rock-salt ScS by LDA -> density of states N(E) averaged over approximately E_F ± 0.4 eV 0.502 states/eV per atom
BaSrSbI (space group R3m), (11-20) surface, 4.9 Å film by LDA -> E_vac − E_VBM 3.36 eV
BaSrAgCuO4 (space group Pmmm, No. 47) by LDA -> volume 14.2 Å³ per atom
scandium molybdenum nitride Sc3MoN4 (space group P2/c, No. 13), nitrogen-site boron (B_N) (next to 1 Mo and 5 Sc), 1 in 16 by HSE06 -> density of states N(E) averaged over approximately E_F ± 0.4 eV 0.145 states/eV per atom
Sn2Ge3SiN8 (space group R3m), neutral Sn-on-Ge antisite, 28-atom cell, from the pure elements by LDA -> energy of formation 1.11 eV
Au2Bi3 intermetallic (space group P6_3/mmc, No. 194), neutral bismuth vacancy defect (Vac_Bi) (6-fold site), 30-atom cell, Au-rich by r2SCAN -> energy of formation 0.86 eV
ferruccite (NaBF4), (100) facet, 10.2 Å film by optB88-vdW (remark: doubtful: the cell isn't fully relaxed) -> electron affinity χ 1.86 eV
Al3N2As (space group P3m1), neutral Li interstitial, 36-atom cell, from the pure elements by rev-vdW-DF2 (remark: doubtful: it includes the strain energy of another functional's geometry) -> energy of formation 0.14 eV
InAlSe2 (space group P-1), (100) surface, 4.9 Å film by WC (remark: doubtful: it includes the strain energy of another functional's geometry) -> specific surface energy 0.19 J m-2
Ta4Mn intermetallic (space group I4/m, No. 87) by MACE-MPA-0 (machine-learned potential) (remark: without LO-TO splitting) -> top zone-centre optical mode 196 1/cm
iridium indium selenide Ir4InSe8 (space group I-4m2, No. 119), neutral interstitial indium (In_i), 26-atom cell by r2SCAN -> maximum change in position of a host atom 0.121 Å
barium palladium tin antimonide BaPd2SnSb (space group P2_1/m, No. 11) by HSE06 (remark: doubtful) -> density of states N(E) averaged over approximately E_F ± 0.2 eV 0.371 states/eV per atom
IrAl3 intermetallic (space group P6_3/mmc, No. 194) by MS-B86bl -> density of states N(E) averaged over approximately E_F ± 0.4 eV 0.228 states/eV per atom
ScZr2Ni2 (space group P4/mbm), (100) surface, 10.9 Å film by HSE12s (remark: doubtful: it includes the strain energy of another functional's geometry) -> specific surface energy 1.56 J m-2
strontium yttrium fluoride SrY2F8 (space group P4/mmm, No. 123), fluorine-site sulfur (S_F), 1 in 24 by PBEsol -> energy of substitution 5.86 eV
yttrium aluminum nitride YAlN2 (space group Pna2_1, No. 33), (100) facet, 11.9 Å film by r2SCAN+D3(BJ) -> E_vac − E_VBM 3.27 eV
strontium calcium magnesium oxide SrCaMg4O6 (space group C2, No. 5) by SCAN (remark: doubtful: it includes the strain energy of another functional's geometry) -> ΔE_mix vs. C2/m SrCa5O6 and C2/m SrMg5O6 45.02 meV/atom
Be2Hf (space group P6/mmm) by r2SCAN+rVV10 -> density of states N(E) averaged over approximately E_F ± 0.2 eV 0.487 states/eV per atom, mean magnitude of the group velocity on the Fermi surface 5.586 10⁵ m/s
Sc6SiSe5 (space group C2/m), (010) surface, 5.7 Å film by PBEsol -> density of states N(E) averaged over approximately E_F ± 0.2 eV 0.439 states/eV per atom
GdHg intermetallic (space group Pm-3m, No. 221), (110) facet, 7.8 Å film by CHGNet 0.3.0 (machine-learned potential) -> specific surface energy 0.45 J m-2
indium gallium aluminum phosphide InGaAlP3 (space group Cc, No. 9) by LDA (remark: doubtful: it includes the strain energy of another functional's geometry) -> formation energy per atom -0.40 eV atom⁻¹
tantalum titanium tin selenide TaTi2Sn2Se10 (space group C2/m, No. 12) by OFR2 -> calculated bandgap energy 0.00 eV
Pb7STe6 (space group C2/m, No. 12), lead-site sodium (Na_Pb) (site 4 of 4), 1 in 21 by LDA (remark: doubtful: it includes the strain energy of another functional's geometry) -> energy of substitution -0.46 eV
vanadium silver sulfide V4AgS8 (space group I-4m2, No. 119), (001) facet, 9.6 Å film by HSE06 -> net magnetic moment μ 0.46 μ_B/atom
Mn5FeCo6 (space group Cmmm), (010) surface, 6.0 Å film by r2SCAN+rVV10 -> net magnetic moment μ 2.68 μ_B/atom
tin tungsten molybdenum sulfide SnWMoS6 (space group Cm, No. 8), two-dimensional (2D) nanosheet, 1 layer by HSE06+D3 -> E_vac − E_VBM 6.25 eV
HfCo4As2 (space group P42/mnm), (100) surface, 7.0 Å film by PBEsol+DMFT -> largest screened d-shell local moment in the paramagnetic phase 1.129 μB, max. instantaneous d moment 1.687 μB, mass enhancement factor 2.137
GdSeO3Cl (space group Pnma, No. 62), (010) facet, 3.5 Å film by r2SCAN -> net magnetic moment μ 1.17 μ_B/atom
silver manganese selenide AgMnSe2 (space group P-3m1, No. 164), (11-20) facet, 5.6 Å film by PBEsol+DMFT -> largest screened d-shell local moment in the paramagnetic phase 4.120 μB, max. instantaneous d moment 4.211 μB
titanium palladium silicide Ti2PdSi2 (space group P4/mbm, No. 127), (100) facet, 12.4 Å film by optB88-vdW -> density of states N(E) averaged over approximately E_F ± 0.2 eV 0.752 states/eV per atom
lithium rhodium selenide LiRhSe2 (space group P-3m1, No. 164), (10-10) facet, 13.0 Å film by N12 -> specific surface energy 0.69 J m-2
cesium yttrium indium chloride CsYIn2Cl6 (space group R3, No. 146), neutral antisite yttrium on the indium sublattice (Y_In) (site 2 of 2), 30-atom cell by r2SCAN -> net spin magnetic moment per cell 2 μB, largest atomic spin magnetic moment 0.564 μB